Calculated properties

Si vacancy near the interface of SiO2 on the polar faces of 4H-SiC (model 4), SiO2 on carbon-face (000-1) 4H-SiC, site in the SiC 6.4 Å away from interface 2, with 4 nearest-neighbour C | HSE06 (remark: one site in one model) | integrated spin density in charge state -1 3 Bohr magnetons | R_min(C-C) across the vacancy (charge -1) 3.31 Å | Hirshfeld spin moment of the C atom carrying the most spin, charge state -1 0.49 Bohr magnetons